HSE06 run on cubic Y2O3 (Ia-3), vacancy of Y, charge 0, spin 1/2, on the Y site with 6 O at a mean 2.28 Å, about C2 symmetry, nucleus: Y with 6 O at 2.23 to 2.35 Å, 5.02 Å from the atom with the most spin, mean of 2 alike (remark: the isotropic part lacks core polarization) finished: principal ⁸⁹Y hyperfine value (smallest in size) = -0.58 MHz, principal ⁸⁹Y hyperfine value (middle in size) = -0.59 MHz, principal ⁸⁹Y hyperfine value (largest in size) = -1.10 MHz